Boltzmann equation in r2SCAN+rVV10, with Mg's mass set to 65.4 gives rhombohedral ordered MgTe0.25Se0.75 (#160) (temperature: 300, mass of: Mg, mass: 65.4) a share of the lattice thermal conductivity that is tunnelling between modes at 300 K by the Boltzmann equation in r2SCAN, with one element's mass changed of 2.00 %, a share of the heat-carrying phonons' scattering that is by four-phonon collisions at 300 K by the Boltzmann equation in r2SCAN, with one element's mass changed of 16.0 %, a free path beyond which half of the heat is carried at 300 K by the Boltzmann equation in r2SCAN, with one element's mass changed of 62.7 nm, a lattice thermal conductivity along a at 300 K by the Boltzmann equation in r2SCAN, with one element's mass changed of 10.00 W/(m K), a lattice thermal conductivity along b at 300 K by the Boltzmann equation in r2SCAN, with one element's mass changed of 10.00 W/(m K) and a lattice thermal conductivity along c at 300 K by the Boltzmann equation in r2SCAN, with one element's mass changed of 6.65 W/(m K).

Boltzmann equation in r2SCAN, with Te's mass set to 32 gives La2TeS2 (P-3m1) (temperature: 300, mass of: Te, mass: 32.0) a share of the lattice thermal conductivity that is tunnelling between modes at 300 K by the Boltzmann equation in r2SCAN, with one element's mass changed of 1.64 %, a share of the heat-carrying phonons' scattering that is by four-phonon collisions at 300 K by the Boltzmann equation in r2SCAN, with one element's mass changed of 5.5 %, a free path beyond which half of the heat is carried at 300 K by the Boltzmann equation in r2SCAN, with one element's mass changed of 53.1 nm, a lattice thermal conductivity along a at 300 K by the Boltzmann equation in r2SCAN, with one element's mass changed of 4.74 W/(m K), a lattice thermal conductivity along b at 300 K by the Boltzmann equation in r2SCAN, with one element's mass changed of 4.74 W/(m K) and a lattice thermal conductivity along c at 300 K by the Boltzmann equation in r2SCAN, with one element's mass changed of 3.79 W/(m K).

Boltzmann equation in r2SCAN, with Li's mass set to 107.9 predicts that orthorhombic LiGaTeS (#33) (temperature: 300, mass of: Li, mass: 107.9) has a share of the lattice thermal conductivity that is tunnelling between modes at 300 K by the Boltzmann equation in r2SCAN, with one element's mass changed of 4.80 %, a share of the heat-carrying phonons' scattering that is by four-phonon collisions at 300 K by the Boltzmann equation in r2SCAN, with one element's mass changed of 9.9 %, a free path beyond which half of the heat is carried at 300 K by the Boltzmann equation in r2SCAN, with one element's mass changed of 99.6 nm, a lattice thermal conductivity along a at 300 K by the Boltzmann equation in r2SCAN, with one element's mass changed of 2.09 W/(m K), a lattice thermal conductivity along b at 300 K by the Boltzmann equation in r2SCAN, with one element's mass changed of 2.15 W/(m K) and a lattice thermal conductivity along c at 300 K by the Boltzmann equation in r2SCAN, with one element's mass changed of 2.52 W/(m K).

Boltzmann equation in r2SCAN, with B's mass set to 45 gives calcite-type ScBO3 (temperature: 300, mass of: B, mass: 45.0) a share of the lattice thermal conductivity that is tunnelling between modes at 300 K by the Boltzmann equation in r2SCAN, with one element's mass changed of 2.92 %, a share of the heat-carrying phonons' scattering that is by four-phonon collisions at 300 K by the Boltzmann equation in r2SCAN, with one element's mass changed of 3.5 %, a free path beyond which half of the heat is carried at 300 K by the Boltzmann equation in r2SCAN, with one element's mass changed of 32.8 nm, a lattice thermal conductivity along a at 300 K by the Boltzmann equation in r2SCAN, with one element's mass changed of 18.06 W/(m K), a lattice thermal conductivity along b at 300 K by the Boltzmann equation in r2SCAN, with one element's mass changed of 18.06 W/(m K) and a lattice thermal conductivity along c at 300 K by the Boltzmann equation in r2SCAN, with one element's mass changed of 16.08 W/(m K).

Boltzmann equation in r2SCAN, with Y's mass set to 150.4 predicts that rhombohedral NaYSe2 (#166) (temperature: 300, mass of: Y, mass: 150.4) has a share of the lattice thermal conductivity that is tunnelling between modes at 300 K by the Boltzmann equation in r2SCAN, with one element's mass changed of 3.00 %, a share of the heat-carrying phonons' scattering that is by four-phonon collisions at 300 K by the Boltzmann equation in r2SCAN, with one element's mass changed of 13.0 %, a free path beyond which half of the heat is carried at 300 K by the Boltzmann equation in r2SCAN, with one element's mass changed of 18.2 nm, a lattice thermal conductivity along a at 300 K by the Boltzmann equation in r2SCAN, with one element's mass changed of 4.65 W/(m K), a lattice thermal conductivity along b at 300 K by the Boltzmann equation in r2SCAN, with one element's mass changed of 4.65 W/(m K) and a lattice thermal conductivity along c at 300 K by the Boltzmann equation in r2SCAN, with one element's mass changed of 1.41 W/(m K).

Boltzmann equation in r2SCAN, with Hg's mass set to 65.4 gives CuHg2AlTe4 (I-42m) (temperature: 300, grain: 20, mass of: Hg, mass: 65.4) a share of the lattice thermal conductivity that is tunnelling between modes at 300 K by the Boltzmann equation in r2SCAN, with one element's mass changed of 4.63 %, a share of the heat-carrying phonons' scattering that is by four-phonon collisions at 300 K by the Boltzmann equation in r2SCAN, with one element's mass changed of 25.1 %, a free path beyond which half of the heat is carried at 300 K by the Boltzmann equation in r2SCAN, with one element's mass changed of 47.5 nm, a lattice thermal conductivity along a at 300 K by the Boltzmann equation in r2SCAN, with one element's mass changed of 2.41 W/(m K), a lattice thermal conductivity along b at 300 K by the Boltzmann equation in r2SCAN, with one element's mass changed of 2.41 W/(m K) and a lattice thermal conductivity along c at 300 K by the Boltzmann equation in r2SCAN, with one element's mass changed of 1.74 W/(m K).

Boltzmann equation in r2SCAN, with Na's mass set to 137 gives monoclinic Na6Hf2O7 (#15) (temperature: 300, mass of: Na, mass: 137.0) a share of the lattice thermal conductivity that is tunnelling between modes at 300 K by the Boltzmann equation in r2SCAN, with one element's mass changed of 16.27 %, a share of the heat-carrying phonons' scattering that is by four-phonon collisions at 300 K by the Boltzmann equation in r2SCAN, with one element's mass changed of 7.6 %, a free path beyond which half of the heat is carried at 300 K by the Boltzmann equation in r2SCAN, with one element's mass changed of 25.4 nm, a lattice thermal conductivity along a at 300 K by the Boltzmann equation in r2SCAN, with one element's mass changed of 2.62 W/(m K), a lattice thermal conductivity along b at 300 K by the Boltzmann equation in r2SCAN, with one element's mass changed of 2.50 W/(m K) and a lattice thermal conductivity along c at 300 K by the Boltzmann equation in r2SCAN, with one element's mass changed of 2.16 W/(m K).

Boltzmann equation in r2SCAN, with Ca's mass set to 160 gives monoclinic Ca2Zr3O8 (#12) (temperature: 300, mass of: Ca, mass: 160.0) a share of the lattice thermal conductivity that is tunnelling between modes at 300 K by the Boltzmann equation in r2SCAN, with one element's mass changed of 5.88 %, a share of the heat-carrying phonons' scattering that is by four-phonon collisions at 300 K by the Boltzmann equation in r2SCAN, with one element's mass changed of 4.7 %, a free path beyond which half of the heat is carried at 300 K by the Boltzmann equation in r2SCAN, with one element's mass changed of 46.5 nm, a lattice thermal conductivity along a at 300 K by the Boltzmann equation in r2SCAN, with one element's mass changed of 4.79 W/(m K), a lattice thermal conductivity along b at 300 K by the Boltzmann equation in r2SCAN, with one element's mass changed of 5.32 W/(m K) and a lattice thermal conductivity along c at 300 K by the Boltzmann equation in r2SCAN, with one element's mass changed of 6.28 W/(m K).

Boltzmann equation in r2SCAN, with Sc's mass set to 114.8 predicts that trigonal Sc2In4O9 (#165) (temperature: 300, mass of: Sc, mass: 114.8) has a share of the lattice thermal conductivity that is tunnelling between modes at 300 K by the Boltzmann equation in r2SCAN, with one element's mass changed of 5.99 %, a share of the heat-carrying phonons' scattering that is by four-phonon collisions at 300 K by the Boltzmann equation in r2SCAN, with one element's mass changed of 4.9 %, a free path beyond which half of the heat is carried at 300 K by the Boltzmann equation in r2SCAN, with one element's mass changed of 100.6 nm, a lattice thermal conductivity along a at 300 K by the Boltzmann equation in r2SCAN, with one element's mass changed of 12.83 W/(m K), a lattice thermal conductivity along b at 300 K by the Boltzmann equation in r2SCAN, with one element's mass changed of 12.83 W/(m K) and a lattice thermal conductivity along c at 300 K by the Boltzmann equation in r2SCAN, with one element's mass changed of 13.33 W/(m K).

Boltzmann equation in r2SCAN, with Rh's mass set to 69.7 predicts that delafossite CuRhO2 (#166) (temperature: 300, mass of: Rh, mass: 69.7) has a share of the lattice thermal conductivity that is tunnelling between modes at 300 K by the Boltzmann equation in r2SCAN, with one element's mass changed of 0.08 %, a share of the heat-carrying phonons' scattering that is by four-phonon collisions at 300 K by the Boltzmann equation in r2SCAN, with one element's mass changed of 16.7 %, a free path beyond which half of the heat is carried at 300 K by the Boltzmann equation in r2SCAN, with one element's mass changed of 84.9 nm, a lattice thermal conductivity along a at 300 K by the Boltzmann equation in r2SCAN, with one element's mass changed of 84.39 W/(m K), a lattice thermal conductivity along b at 300 K by the Boltzmann equation in r2SCAN, with one element's mass changed of 84.39 W/(m K) and a lattice thermal conductivity along c at 300 K by the Boltzmann equation in r2SCAN, with one element's mass changed of 82.37 W/(m K).

Boltzmann equation in r2SCAN+rVV10, with Ca's mass set to 118.7 gives tetragonal CaSn4Te5 (#139) (temperature: 300, mass of: Ca, mass: 118.7) a share of the lattice thermal conductivity that is tunnelling between modes at 300 K by the Boltzmann equation in r2SCAN, with one element's mass changed of 21.13 %, a share of the heat-carrying phonons' scattering that is by four-phonon collisions at 300 K by the Boltzmann equation in r2SCAN, with one element's mass changed of 30.6 %, a free path beyond which half of the heat is carried at 300 K by the Boltzmann equation in r2SCAN, with one element's mass changed of 3.0 nm, a lattice thermal conductivity along a at 300 K by the Boltzmann equation in r2SCAN, with one element's mass changed of 1.73 W/(m K), a lattice thermal conductivity along b at 300 K by the Boltzmann equation in r2SCAN, with one element's mass changed of 1.73 W/(m K) and a lattice thermal conductivity along c at 300 K by the Boltzmann equation in r2SCAN, with one element's mass changed of 0.97 W/(m K).

Boltzmann equation in r2SCAN, with As's mass set to 31 gives monoclinic MgSiAsP (#9) (temperature: 300, mass of: As, mass: 31.0) a share of the lattice thermal conductivity that is tunnelling between modes at 300 K by the Boltzmann equation in r2SCAN, with one element's mass changed of 0.76 %, a share of the heat-carrying phonons' scattering that is by four-phonon collisions at 300 K by the Boltzmann equation in r2SCAN, with one element's mass changed of 6.6 %, a free path beyond which half of the heat is carried at 300 K by the Boltzmann equation in r2SCAN, with one element's mass changed of 186.8 nm, a lattice thermal conductivity along a at 300 K by the Boltzmann equation in r2SCAN, with one element's mass changed of 22.68 W/(m K), a lattice thermal conductivity along b at 300 K by the Boltzmann equation in r2SCAN, with one element's mass changed of 22.27 W/(m K) and a lattice thermal conductivity along c at 300 K by the Boltzmann equation in r2SCAN, with one element's mass changed of 23.35 W/(m K).

Boltzmann equation in r2SCAN+rVV10, with Zn's mass set to 24.3 gives chalcopyrite ZnSiAs2 (temperature: 300, grain: 20, mass of: Zn, mass: 24.3) a share of the lattice thermal conductivity that is tunnelling between modes at 300 K by the Boltzmann equation in r2SCAN, with one element's mass changed of 0.00 %, a share of the heat-carrying phonons' scattering that is by four-phonon collisions at 300 K by the Boltzmann equation in r2SCAN, with one element's mass changed of 13.0 %, a free path beyond which half of the heat is carried at 300 K by the Boltzmann equation in r2SCAN, with one element's mass changed of 554.1 nm, a lattice thermal conductivity along a at 300 K by the Boltzmann equation in r2SCAN, with one element's mass changed of 53.39 W/(m K), a lattice thermal conductivity along b at 300 K by the Boltzmann equation in r2SCAN, with one element's mass changed of 53.39 W/(m K) and a lattice thermal conductivity along c at 300 K by the Boltzmann equation in r2SCAN, with one element's mass changed of 51.39 W/(m K).

Boltzmann equation in r2SCAN, with Se's mass set to 32.1 predicts that PtSe (P42/mmc) (temperature: 300, mass of: Se, mass: 32.1) has a share of the lattice thermal conductivity that is tunnelling between modes at 300 K by the Boltzmann equation in r2SCAN, with one element's mass changed of 0.13 %, a share of the heat-carrying phonons' scattering that is by four-phonon collisions at 300 K by the Boltzmann equation in r2SCAN, with one element's mass changed of 9.5 %, a free path beyond which half of the heat is carried at 300 K by the Boltzmann equation in r2SCAN, with one element's mass changed of 161.3 nm, a lattice thermal conductivity along a at 300 K by the Boltzmann equation in r2SCAN, with one element's mass changed of 52.42 W/(m K), a lattice thermal conductivity along b at 300 K by the Boltzmann equation in r2SCAN, with one element's mass changed of 52.42 W/(m K) and a lattice thermal conductivity along c at 300 K by the Boltzmann equation in r2SCAN, with one element's mass changed of 48.57 W/(m K).

Boltzmann equation in r2SCAN, with Hg's mass set to 45 gives HgMoO4 (C2/c) (temperature: 300, mass of: Hg, mass: 45.0) a share of the lattice thermal conductivity that is tunnelling between modes at 300 K by the Boltzmann equation in r2SCAN, with one element's mass changed of 7.59 %, a share of the heat-carrying phonons' scattering that is by four-phonon collisions at 300 K by the Boltzmann equation in r2SCAN, with one element's mass changed of 13.3 %, a free path beyond which half of the heat is carried at 300 K by the Boltzmann equation in r2SCAN, with one element's mass changed of 15.7 nm, a lattice thermal conductivity along a at 300 K by the Boltzmann equation in r2SCAN, with one element's mass changed of 5.77 W/(m K), a lattice thermal conductivity along b at 300 K by the Boltzmann equation in r2SCAN, with one element's mass changed of 1.89 W/(m K) and a lattice thermal conductivity along c at 300 K by the Boltzmann equation in r2SCAN, with one element's mass changed of 4.63 W/(m K).

Boltzmann equation in r2SCAN, with Ge's mass set to 28 predicts that Na2ZnGeO4 (Pc) (temperature: 300, mass of: Ge, mass: 28.0) has a share of the lattice thermal conductivity that is tunnelling between modes at 300 K by the Boltzmann equation in r2SCAN, with one element's mass changed of 5.40 %, a share of the heat-carrying phonons' scattering that is by four-phonon collisions at 300 K by the Boltzmann equation in r2SCAN, with one element's mass changed of 8.9 %, a free path beyond which half of the heat is carried at 300 K by the Boltzmann equation in r2SCAN, with one element's mass changed of 62.6 nm, a lattice thermal conductivity along a at 300 K by the Boltzmann equation in r2SCAN, with one element's mass changed of 6.73 W/(m K), a lattice thermal conductivity along b at 300 K by the Boltzmann equation in r2SCAN, with one element's mass changed of 4.96 W/(m K) and a lattice thermal conductivity along c at 300 K by the Boltzmann equation in r2SCAN, with one element's mass changed of 7.26 W/(m K).

Boltzmann equation in r2SCAN, with Te's mass set to 209 predicts that zinc blende CdTe (#216) (temperature: 300, mass of: Te, mass: 209.0) has a share of the lattice thermal conductivity that is tunnelling between modes at 300 K by the Boltzmann equation in r2SCAN, with one element's mass changed of 1.00 %, a share of the heat-carrying phonons' scattering that is by four-phonon collisions at 300 K by the Boltzmann equation in r2SCAN, with one element's mass changed of 37.0 %, a free path beyond which half of the heat is carried at 300 K by the Boltzmann equation in r2SCAN, with one element's mass changed of 241.0 nm, a lattice thermal conductivity along a at 300 K by the Boltzmann equation in r2SCAN, with one element's mass changed of 6.57 W/(m K), a lattice thermal conductivity along b at 300 K by the Boltzmann equation in r2SCAN, with one element's mass changed of 6.57 W/(m K) and a lattice thermal conductivity along c at 300 K by the Boltzmann equation in r2SCAN, with one element's mass changed of 6.57 W/(m K).

Boltzmann equation in r2SCAN, with As's mass set to 31 predicts that BeZnSi2As4 (I-4) (temperature: 300, mass of: As, mass: 31.0) has a share of the lattice thermal conductivity that is tunnelling between modes at 300 K by the Boltzmann equation in r2SCAN, with one element's mass changed of 0.00 %, a share of the heat-carrying phonons' scattering that is by four-phonon collisions at 300 K by the Boltzmann equation in r2SCAN, with one element's mass changed of 6.0 %, a free path beyond which half of the heat is carried at 300 K by the Boltzmann equation in r2SCAN, with one element's mass changed of 430.6 nm, a lattice thermal conductivity along a at 300 K by the Boltzmann equation in r2SCAN, with one element's mass changed of 32.29 W/(m K), a lattice thermal conductivity along b at 300 K by the Boltzmann equation in r2SCAN, with one element's mass changed of 32.29 W/(m K) and a lattice thermal conductivity along c at 300 K by the Boltzmann equation in r2SCAN, with one element's mass changed of 29.22 W/(m K).

Boltzmann equation in r2SCAN, with C's mass set to 28.1 predicts that antifluorite Mg2C (temperature: 300, mass of: C, mass: 28.1) has a share of the lattice thermal conductivity that is tunnelling between modes at 300 K by the Boltzmann equation in r2SCAN, with one element's mass changed of 5.13 %, a share of the heat-carrying phonons' scattering that is by four-phonon collisions at 300 K by the Boltzmann equation in r2SCAN, with one element's mass changed of 6.1 %, a free path beyond which half of the heat is carried at 300 K by the Boltzmann equation in r2SCAN, with one element's mass changed of 9.4 nm, a lattice thermal conductivity along a at 300 K by the Boltzmann equation in r2SCAN, with one element's mass changed of 16.37 W/(m K), a lattice thermal conductivity along b at 300 K by the Boltzmann equation in r2SCAN, with one element's mass changed of 16.37 W/(m K) and a lattice thermal conductivity along c at 300 K by the Boltzmann equation in r2SCAN, with one element's mass changed of 16.37 W/(m K).

Boltzmann equation in r2SCAN+rVV10, with Br's mass set to 287.6 predicts that trigonal Nd2GeBr2 (#164) (temperature: 300, mass of: Br, mass: 287.6) has a share of the lattice thermal conductivity that is tunnelling between modes at 300 K by the Boltzmann equation in r2SCAN, with one element's mass changed of 2.89 %, a share of the heat-carrying phonons' scattering that is by four-phonon collisions at 300 K by the Boltzmann equation in r2SCAN, with one element's mass changed of 6.5 %, a free path beyond which half of the heat is carried at 300 K by the Boltzmann equation in r2SCAN, with one element's mass changed of 41.2 nm, a lattice thermal conductivity along a at 300 K by the Boltzmann equation in r2SCAN, with one element's mass changed of 3.26 W/(m K), a lattice thermal conductivity along b at 300 K by the Boltzmann equation in r2SCAN, with one element's mass changed of 3.26 W/(m K) and a lattice thermal conductivity along c at 300 K by the Boltzmann equation in r2SCAN, with one element's mass changed of 0.50 W/(m K).

Boltzmann equation in r2SCAN, with Zr's mass set to 118.7 predicts that half-Heusler ZrNiSn (#216) (temperature: 300, mass of: Zr, mass: 118.7) has a share of the lattice thermal conductivity that is tunnelling between modes at 300 K by the Boltzmann equation in r2SCAN, with one element's mass changed of 0.67 %, a share of the heat-carrying phonons' scattering that is by four-phonon collisions at 300 K by the Boltzmann equation in r2SCAN, with one element's mass changed of 4.6 %, a free path beyond which half of the heat is carried at 300 K by the Boltzmann equation in r2SCAN, with one element's mass changed of 46.7 nm, a lattice thermal conductivity along a at 300 K by the Boltzmann equation in r2SCAN, with one element's mass changed of 20.80 W/(m K), a lattice thermal conductivity along b at 300 K by the Boltzmann equation in r2SCAN, with one element's mass changed of 20.80 W/(m K) and a lattice thermal conductivity along c at 300 K by the Boltzmann equation in r2SCAN, with one element's mass changed of 20.80 W/(m K).

Boltzmann equation in r2SCAN+rVV10, with Al's mass set to 67 gives monoclinic Al2Te3 (#9) (temperature: 300, mass of: Al, mass: 67.0) a share of the lattice thermal conductivity that is tunnelling between modes at 300 K by the Boltzmann equation in r2SCAN, with one element's mass changed of 1.82 %, a share of the heat-carrying phonons' scattering that is by four-phonon collisions at 300 K by the Boltzmann equation in r2SCAN, with one element's mass changed of 11.7 %, a free path beyond which half of the heat is carried at 300 K by the Boltzmann equation in r2SCAN, with one element's mass changed of 71.1 nm, a lattice thermal conductivity along a at 300 K by the Boltzmann equation in r2SCAN, with one element's mass changed of 2.82 W/(m K), a lattice thermal conductivity along b at 300 K by the Boltzmann equation in r2SCAN, with one element's mass changed of 2.52 W/(m K) and a lattice thermal conductivity along c at 300 K by the Boltzmann equation in r2SCAN, with one element's mass changed of 3.77 W/(m K).

Boltzmann equation in r2SCAN+rVV10, with S's mass set to 79 predicts that berndtite (SnS2) (#164) (temperature: 300, mass of: S, mass: 79.0) has a share of the lattice thermal conductivity that is tunnelling between modes at 300 K by the Boltzmann equation in r2SCAN, with one element's mass changed of 0.82 %, a share of the heat-carrying phonons' scattering that is by four-phonon collisions at 300 K by the Boltzmann equation in r2SCAN, with one element's mass changed of 4.5 %, a free path beyond which half of the heat is carried at 300 K by the Boltzmann equation in r2SCAN, with one element's mass changed of 33.9 nm, a lattice thermal conductivity along a at 300 K by the Boltzmann equation in r2SCAN, with one element's mass changed of 13.33 W/(m K), a lattice thermal conductivity along b at 300 K by the Boltzmann equation in r2SCAN, with one element's mass changed of 13.33 W/(m K) and a lattice thermal conductivity along c at 300 K by the Boltzmann equation in r2SCAN, with one element's mass changed of 1.74 W/(m K).

Boltzmann equation in r2SCAN, with Zr's mass set to 149.4 predicts that orthorhombic Zr3N4 (#62) (temperature: 300, mass of: Zr, mass: 149.4) has a share of the lattice thermal conductivity that is tunnelling between modes at 300 K by the Boltzmann equation in r2SCAN, with one element's mass changed of 10.67 %, a share of the heat-carrying phonons' scattering that is by four-phonon collisions at 300 K by the Boltzmann equation in r2SCAN, with one element's mass changed of 7.8 %, a free path beyond which half of the heat is carried at 300 K by the Boltzmann equation in r2SCAN, with one element's mass changed of 11.8 nm, a lattice thermal conductivity along a at 300 K by the Boltzmann equation in r2SCAN, with one element's mass changed of 2.86 W/(m K), a lattice thermal conductivity along b at 300 K by the Boltzmann equation in r2SCAN, with one element's mass changed of 7.86 W/(m K) and a lattice thermal conductivity along c at 300 K by the Boltzmann equation in r2SCAN, with one element's mass changed of 3.91 W/(m K).